wurtzite GaN (P6_3mc), gallium-site sodium (Na_Ga), charge -1, spin 1/2, about Cs symmetry, nucleus: Ga with 4 N at 1.87 to 1.98 Å, 3.96 Å from the atom with the most spin, mean of 2 alike
functional: HSE06 hybrid DFT
quadrupole coupling eQVzz/h of ⁶⁹Ga: -20.6 MHz
field-gradient asymmetry η: 0.17
net spin on the atom (in its Voronoi cell): -0.001 electrons
net p spin on the atom (in its PAW sphere): -0.001 electrons

B adlayer on the Co(0001) surface, slab cell with a surface area of 0.85 nm²
functional: rev-vdW-DF2
work function (1.2 per nm²): 5.28 eV
mean Bader charge per adsorbate (1.2 per nm²): -0.08 e

fcc Ni, oxygen interstitial migration, path: the lowest for long-range travel
functional: RPBE
remark: a rival form or path lies close; this method missed its lab check
migration barrier at a hydrostatic volume change of -1.5%: 0.558 eV
migration barrier at a hydrostatic volume change of +1.5%: 0.565 eV
migration barrier at -2% biaxial strain in the (111) plane in the most favourable orientation: 0.472 eV
migration barrier at +2% biaxial strain in the (111) plane in the most favourable orientation: 0.409 eV
migration barrier at -1% strain under uniaxial stress along [100] in the most favourable orientation: 0.555 eV
migration barrier at +1% strain under uniaxial stress along [100] in the most favourable orientation: 0.557 eV

α-quartz SiO2 (P3_221), tin–hydrogen complex (Sn_Si–H_i), q = +1
functional: r2SCAN meta-GGA
remark: such values missed their lab check
initial-state O 1s binding-energy shift from the perfect crystal (one atom 3.4 Å from the defect's centre): 0.83 eV
initial-state O 1s binding-energy shift from the perfect crystal (one atom 3.5 Å from the defect's centre, the lower in value of 2 sorts there): 1.12 eV
initial-state O 1s binding-energy shift from the perfect crystal (one atom 3.5 Å from the defect's centre, the higher in value of 2 sorts there): 1.21 eV
initial-state O 1s binding-energy shift from the perfect crystal (one atom 3.7 Å from the defect's centre): 0.82 eV

CH3CH(CH3)O on Ti5Si3(0001) with mixed Si/Ti termination, slab cell with a surface area of 1.44 nm²
functional: optB88-vdW//rev-vdW-DF2
remark: not checked against measurements
mean formation energy per adsorbate (2.1 per nm², against CH4(g), H2O(g) and H2(g)): -0.74 eV

gaseous SnF2Br⁻, singlet, anion of: bromodifluorotin
functional: ωB97X-D3(BJ)
harmonic wavenumber (mode 1 of 6 in ascending order): 113 cm-1
harmonic wavenumber (mode 2 of 6 in ascending order): 127 cm-1
harmonic wavenumber (mode 3 of 6 in ascending order): 184 cm-1
harmonic wavenumber (mode 4 of 6 in ascending order): 207 cm-1
harmonic wavenumber (mode 5 of 6 in ascending order): 499 cm-1
harmonic wavenumber (mode 6 of 6 in ascending order): 522 cm-1

dissociation of adsorbed SiCl3N(CH3)2 into adsorbed N(CH3)2 and SiCl3 on the Si-terminated NbSi2(10-12) surface
functional: optB88-vdW//rev-vdW-DF2
remark: not checked against measurements
reaction energy (each species adsorbed separately): -0.81 eV

hcp Sr (P6_3/mmc), at the r2SCAN equilibrium geometry
functional: LAK + Boltzmann transport with a constant mean free path
remark: the same calculation in r2SCAN missed its lab check
ordinary weak-field Hall coefficient at 295 K (negative if electron-like) (field along a): 6.67 ×10⁻¹⁰ m³/C
ordinary weak-field Hall coefficient at 295 K (negative if electron-like) (field along c): 18.6 ×10⁻¹⁰ m³/C
ordinary weak-field Hall coefficient at 295 K (negative if electron-like) (averaged over directions): 10.7 ×10⁻¹⁰ m³/C

ion-pair dissociation of gaseous BiCl into Bi⁺ and Cl⁻ by electron impact
functional: ωB97M-V//ωB97X-D3(BJ)
remark: not checked against measurements; an atom's spin-orbit lowering may be too small
thermochemical threshold energy at 0 K: 6.76 eV

CH3CH(CH2)NC(CH2)NC(CH3)CH3 adsorbed on Ni/Si-terminated NiSi(111)
functional: rev-vdW-DF2
remark: the surface itself rearranges
net Bader charge on the adsorbate: -2.46 e
work function change on adsorption (one adsorbate per 1.54 nm²): -0.76 eV
highest harmonic wavenumber of the adsorbate: 3119 cm-1

otherwise H-passivated Si(001)-2×1 surface with rebonded SB steps, reaction C2H2(g) → C2H2* (addition to dangling bonds; one C atom bonds to each site) at two neighbouring rebonded atoms at a step's foot (bare Si and bare Si), in-plane supercell area 4.73 nm²
functional: r²SCAN+rVV10
remark: not checked against measurements; one of the step's bonds has already formed
adsorption energy before reaction (negative if bound): -1.03 eV

InGaZnO4 (P2/m), gallium-site osmium (Os_Ga), Ga and Zn ordered in rows, charge +3, spin 1, about Cs symmetry, nucleus: O with 1 Os at 1.76 Å and 2 Zn at 2.15 Å, 1.76 Å from the atom with the most spin
functional: PBEsol on HSE06 geometries
isotropic ¹⁷O hyperfine coupling a: -3.28 MHz
axial ¹⁷O hyperfine coupling b (A∥ = a + 2b): -13.9 MHz
quadrupole coupling eQVzz/h of ¹⁷O: 5.88 MHz
net spin on the atom (in its Voronoi cell): 0.166 electrons

OH⁻-induced Si–Si bond breaking in SiH(OSiH3)(SiH3)–SiH3 in water (cluster model for native silicon oxide), microsolvated by 3 extra waters, 1 mol/L etchant, associative route
functional: DLPNO-CCSD(T)/CBS//B3LYP-D4 plus ωB97M-V/SMD solvation
remark: this method missed its lab check
Gibbs energy of the reactant complex relative to the separated reactants (25 °C): 35.6 kJ/mol
Gibbs energy of the first intermediate relative to the separated reactants (adduct, 25 °C): 13.5 kJ/mol
Gibbs energy of the second transition state relative to the separated reactants (Si-Si breaks, 25 °C): 22.0 kJ/mol
Gibbs energy of the second intermediate relative to the separated reactants (with the bond broken and a new group on the center, 25 °C): 7.7 kJ/mol
Gibbs energy of the third transition state relative to the separated reactants (H transfer, 25 °C): 9.8 kJ/mol
Gibbs energy of the product complex relative to the separated reactants (25 °C): -100.9 kJ/mol

m-ZrO2 (100) slab in vacuum (P21/c, 6 cation layers), 28 Å² surface cell, 2 × (one O swapped for 2 F) on each of the top and bottom faces
functional: HSE06 on r²SCAN+rVV10 geometries
remark: not checked against measurements
surface energy (mean of both faces, relative to the crystal and free HF and H2O at 0 K): -0.9 J/m2
energy relative to the bulk monoclinic (P21/c) phase and free HF and H2O at 0 K: -248.8 meV per cation
energy change from the bare film (per O replaced by 2 F, taking up HF and giving off H2O, negative if favorable): -2.150 eV
magnitude of the difference between its faces' vacuum levels: 0.00 eV
change in ionisation energy from the bare film (from the bulk band edge, mean of both faces): -0.06 eV

dissociative electron attachment to gas-phase IrH2 yielding H⁻ and IrH
functional: r²SCAN-D4//ωB97X-D3(BJ)
remark: not checked against measurements
thermochemical threshold energy at 0 K: 2.44 eV

rutile SnO2 (P4_2/mnm), aluminum–vacancy complex (Al_Sn–V_O), charge +2, spin 1/2, about Cs symmetry, nucleus: Sn with 6 O at 2.04 to 2.13 Å, 4.61 Å from the atom with the most spin, mean of 2 alike
functional: r²SCAN on HSE06 geometries
remark: the isotropic part lacks core polarization
isotropic ¹¹⁹Sn hyperfine coupling a: 47.8 MHz
axial ¹¹⁹Sn hyperfine coupling b (A∥ = a + 2b): -1.80 MHz

polar orthorhombic (Pca21) HfO2 with Ca on 6.25% of the cation sites and compensating vacancies on 3.12% of the O sites, (001) film, -2% biaxial strain, Hf30Ca2O62 SQS cell, single domain, axis 1 = long axis, axis 3 ∥ P (fluorite reference)
functional: GGA-PBEsol
remark: not checked against measurements
elastic constant C44: 86 GPa
elastic constant C55: 85 GPa
elastic constant C66: 122 GPa

polar orthorhombic (Pca21) ZrO2 with Sr on 3.12% of the cation sites and compensating vacancies on 1.56% of the O sites, uniform switching through the tetragonal structure, (001) film, ε_biax = -3%, one quasirandom Zr31SrO63 cell
functional: GGA-PBEsol
remark: not checked against measurements
switching barrier: 37.6 meV per formula unit
energy of the reversed state relative to the start, with the dopants left in place: 30.7 meV per formula unit
spontaneous polarization (half the charge switched along c): 55.5 μC/cm²

clean CoSi2(111) with the surface stacking sequence Si/Co/Si, N atom (bonded to N and O) of intact adsorbed N2O, adsorbate coverage of 0.91 per nm²
functional: RPBE ΔSCF on r²SCAN+rVV10 geometries
remark: its lab check passed, but had no case like this; at best metastable, as a reacted form is lower
core-level N 1s binding energy (from the Fermi level, calibrated to one measured line): 399.49 eV

RuAl (Pm-3m), Al-site Nb at the (110) generalized stacking fault, at the energy maximum along the [001] slip path,
functional: r2SCAN meta-GGA
remark: this method probably overstates the magnetism
magnetic moment of Nb (on the site nearest the fault plane): 0.03 μB
magnetic moment of Nb (far from the fault): 0.00 μB

clean α-Al2O3(0001) surface, C atom (bonded to O and 2 C) of intact adsorbed hexafluoroacetylacetone (enol), adsorbate coverage of 0.73 per nm²
functional: PBEsol ΔSCF on r²SCAN+rVV10 geometries
remark: not checked against measurements; at best metastable, as a reacted form is lower; a bond of the surface opens
core-level C 1s binding-energy shift (relative to C bonded to O and 2 C in gaseous Hhfac, 1.31, 1.36 and 1.52 Å from its heavy neighbours): -1.90 eV

cadmium–cesium neutral-atom pair in isolation, energies in the center-of-mass system, collision at zero impact parameter, lowest state found
functional: scalar-relativistic r²SCAN
remark: not checked against measurements
distance of closest approach (at 1000 eV): 0.735 Å
distance of closest approach (at 3000 eV): 0.529 Å

a shorted capacitor of polar (Pca21) Hf0.5Zr0.5O2 (001) between Mo(111) electrodes, 8 cation planes thick, ordered alloy, bcc Mo strained to fit the film, abrupt single-domain model, polarization counted from cubic fluorite
functional: RPBE on r²SCAN+rVV10 geometries
remark: the same calculation in HSE06 missed its lab check; the electrode is strained by up to 6.3%; an electrode reconstructed
electron barrier (interface that the polarization points away from): 1.23 eV
electron barrier (interface that the polarization points toward): 1.97 eV
hole barrier (interface that the polarization points away from): 2.94 eV
hole barrier (interface that the polarization points toward): 2.21 eV

beta-LuAlB4, r²SCAN meta-GGA geometry, axes labelled b, a, c from longest to shortest
functional: LAK
product ρλ of resistivity and mean free path (constant mean free path, along a): 30.5 ×10⁻¹⁶ Ω m²
product ρλ of resistivity and mean free path (constant mean free path, along b): 41.6 ×10⁻¹⁶ Ω m²
product ρλ of resistivity and mean free path (constant mean free path, along c): 12.3 ×10⁻¹⁶ Ω m²
product ρλ of resistivity and mean free path (constant mean free path, from the conductivity's mean over directions): 21.7 ×10⁻¹⁶ Ω m²

ZnF2(110) surface, reaction Zn(OCH3)* + F* + Si(CH3)3(OCH3)(g) → Zn(OCH3)2* + SiF(CH3)3(g) at a top Zn atom (originally bonded to 5 F), 1.65 nm² slab cell
functional: rev-vdW-DF2//r²SCAN+rVV10
remark: not checked against measurements
reaction energy of the ligand's uptake: -0.42 eV

SiC (P6_3mc), substitutional Sn on the Si site at the C core of the basal 90° Shockley partial dislocation, 4H polytype, Burgers vector 1/3⟨1-100⟩, line along ⟨11-20⟩, glide plane (0001), core structure: glide set, with the double-period reconstruction, one defect per 12.3 Å of line
functional: HSE06 on r²SCAN geometries
remark: not checked against measurements
most stable charge state (at the core, Fermi level at mid-gap): 0.00 e
most stable charge state (in the bulk, Fermi level at mid-gap): 0.00 e

an adlayer of atomic O on Si-terminated TiSi(210) (axes b < c < a), 0.97 nm² cell
functional: r²SCAN+rVV10//rev-vdW-DF2
remark: not checked against measurements; the surface itself rearranges; may be too high, as it was run without spin; may be far too high, as forms that rebuild the surface were set aside; the thin slab's top layer has slid
mean formation energy per adsorbate (21.5 per nm², against O2(g)): -3.83 eV

amorphous In-Ga-Zn oxide (In:Ga:Zn = 2:1:1), O atom (bonded to 3 In and 1 Zn; 3.09 Å from the defect) at interstitial H (charge +1; as a hydroxyl; nearest metals Ga at 2.3 Å, Zn at 2.5 Å, In at 2.7 Å, Ga at 2.7 Å and Zn at 2.8 Å)
functional: r2SCAN meta-GGA
remark: such values missed their lab check; a learned potential made the glass
quadrupole coupling C_Q of ¹⁷O: 2.95 MHz
field-gradient asymmetry η: 0.55

amorphous mixed oxide of indium, gallium and zinc in the atomic proportions 2:2:1, Ga atom (neighbours O at 1.80, 1.83, 1.87 and 1.93 Å; nearest metal Ga at 3.05 Å; 2.4 Å from the defect) at interstitial H (charge +1; as a hydroxyl; nearest metals Ga at 2.4 Å, Zn at 2.6 Å, In at 2.7 Å, Ga at 2.8 Å and In at 2.9 Å)
functional: r²SCAN ΔSCF
remark: not checked against measurements; a learned potential made the glass; without the cell's charged background, about 0.2 eV higher per unit of positive charge
core-level Ga 2p binding-energy shift (relative to its element's mean in the defect-free film): 0.31 eV

polar orthorhombic (Pca21) Hf0.5Zr0.5O2 with Gd on 6.25% of the cation sites and compensating vacancies on 1.56% of the O sites, uniform switching through the tetragonal structure, (111) film, ε_biax = 0%, one quasirandom Hf15Zr15Gd2O63 cell
functional: GGA-PBEsol
remark: the same calculation in r2SCAN+rVV10 missed its lab check; real films switch at far lower fields
intrinsic coercive field from the path's steepest slope (forward): 10.4 MV/cm
intrinsic coercive field from the path's steepest slope (backward): 8.1 MV/cm

hydrogenated amorphous silicon carbonitride (SiCN:H) with 21% H (modelled as Si46N32C26H28), reaction Si-N + HF → Si-F + H-N of one molecule with one Si-N bond, at one 1.79 Å bond picked for a low product, with the attacked Si bonded to 1 H and 3 N, and the leaving N to 3 Si at angles of 89° and 120° to the bond
functional: r²SCAN+rVV10
remark: this method missed its lab check on reaction energies; the glass is a bond-switching model; this glass's gap and easiest reactions may be those of defects
reaction energy (from the free gas and the empty glass, negative if favourable): -2.20 eV

Ag (Fm-3m), suspended 1.06 nm diameter [100]-oriented nanowire, 21 atoms/cell
functional: r2SCAN meta-GGA
mean change in bond length on relaxing from the ideal cut: -1.4 %
largest distance between nuclei across the wire: 8.9 Å